{"formula": "hexagonal diamond Si", "sg": "P63/mmc", "case": "(21-30) surface", "xc": "r2SCAN meta-GGA", "IP [eV]": 5.14, "observed": "Si (Fd-3m): ionisation energy 5.188 eV (single crystal)"}
{"formula": "Ti3Te2O12(11-20) surface", "sg": "R-3, No. 148", "xc": "r2SCAN meta-GGA", "IP [eV]": 5.84}
{"formula": "Cd7Te6S(11-20) surface", "sg": "R3m, No. 160", "xc": "r2SCAN meta-GGA", "IP [eV]": 5.59}
{"formula": "WO2F2(001) surface", "sg": "P-1, No. 2", "xc": "r2SCAN+rVV10", "IP [eV]": 9.90}